Formula	Symmetry	System	Theory	Remark	Result
orthorhombic LaScPtNiZn$_4$	No. 38	-	mBEEF	doubtful: it includes the strain energy of another functional's geometry	heat of formation -0.55 eV/atom
trigonal SrSbAsO$_6$	No. 149	neutral O vacancy defect (Vac$_\text{O}$), supercell size: 27 atoms, reference: pure elements	DFT-HSE06	-	defect formation enthalpy ΔH$_f$ 3.46 eV
monoclinic PbGeSn$_4$S$_4$TeSe	No. 8	-	DFT-r2SCAN	-	heat of formation -0.37 eV/atom
tetragonal Ta$_3$As(100) slab	No. 82	thickness t = 12.9 Å	DFT-HSE06	-	near-Fermi-level density of states (DOS, window half-width ≈ 0.2 eV) 0.456 states/eV per atom
Ta2Ni3Zn	P63/mmc	-	DFT-HSE06	doubtful: it includes the strain energy of another functional's geometry	heat of formation -0.09 eV/atom
rhombohedral perovskite BiAlO$_3$	-	Zr-on-Al substitution (Zr$_\text{Al}$), 1 out of 8	DFT-HSE06	-	computed largest energy gap near the Fermi level 3.787 eV; computed occupied-unoccupied gap 0.000 eV
monoclinic CaIrGaAl(001) slab	No. 12	thickness t = 21.3 Å	vdW-DF-cx	doubtful: it includes the strain energy of another functional's geometry	specific surface energy 1.35 J/m^2
TaCo6Si6	P6/mmm	-	BEEF-vdW	-	near-Fermi-level density of states (DOS, window half-width ≈ 0.4 eV) 0.605 states/eV per atom